Calculated properties

BaTiO3 (100) (Amm2)/ZnAl2Se4 (100) (I-4) stack by r2SCAN+rVV10 => shortest interatomic distance across the interface 3.42 Å
V2AlC (0001) (P63/mmc)/BaZrO3 (100) (Pm-3m) stack by r2SCAN+rVV10 (remark: this method failed a lab check: work of separation) => work per unit area to separate the interface into two free surfaces 1.84 J m⁻²
ZnSe (110) contacted by VIr3 by r2SCAN with HSE06 band edges (remark: this method failed its lab check) => n-type barrier height 0.61 eV, p-type barrier height 1.68 eV
1L-PtS2/1L-InSe by r2SCAN+rVV10 => interlayer binding energy per unit area 12.85 meV/Å², separation between the two sheets 3.319 Å, interface dipole Δ 0.056 eV
GaN (000-1) contacted by Ni2In3 by r²SCAN => energy per unit interface area 1.62 J m⁻²
Ga in place of Si at the interface of PtSi(001) on Si(001), 0.84×10¹⁴ per cm² by r²SCAN (remark: an idealized interface; this method failed its lab check) => interface segregation energy E_seg with respect to bulk Si -1.19 eV, interface segregation energy with respect to a bulk-like site in PtSi 0.04 eV, energy to move the dopant from the silicon interior to the PtSi interior -1.23 eV
Ge (001) contacted by Cr by r²SCAN => energy per unit interface area 1.38 J m⁻²
Si (001) contacted by Y3Si5, with segregated In by r2SCAN with HSE06 band edges (remark: this method failed its lab check) => n-type barrier height 0.29 eV, p-type barrier height 0.82 eV
F-43m InSb(111)A on R3m MoS2(0001) by r2SCAN+rVV10 with HSE06 band edges => VBO (InSb relative to MoS2) 0.99 eV, CBO (InSb relative to MoS2) -0.34 eV
YTe on Si(001) by r2SCAN with HSE06 band edges (remark: this method failed its lab check) => n-type barrier height 0.22 eV, p-type barrier height 0.90 eV
F-43m AlAs(110) on P-4m2 InGaAs2(100) [zincblende (110)], fit 2 by r2SCAN+rVV10 (remark: not checked against measurements) => VBO (AlAs relative to InGaAs2) -0.75 eV, CBO (AlAs relative to InGaAs2) 0.69 eV
Ca(001) on C(111) (diamond structure) by r2SCAN+rVV10 => separation between the metal and substrate slabs 2.13 Å
Sb (0001) (R-3m)/MgTe2O5 (010) (Pbcn) stack by r2SCAN+rVV10 => shortest interatomic distance across the interface 3.06 Å, interface dipole Δ -0.18 eV
InAlP2 (110) contacted by TaRu by r2SCAN with HSE06 band edges (remark: this method failed its lab check) => n-type barrier height 1.15 eV, p-type barrier height 1.09 eV
MoSe2 monolayer/Pt (110) by r2SCAN+rVV10 => unrelaxed work of separation W_sep 1.666 J m⁻², sheet-to-surface distance 2.299 Å, work function Φ of the contact 5.355 eV, vacuum level change (sheet-covered minus bare surface) -0.667 eV
diamond (001) contacted by TiCr2 by r²SCAN => energy per unit interface area 3.11 J m⁻²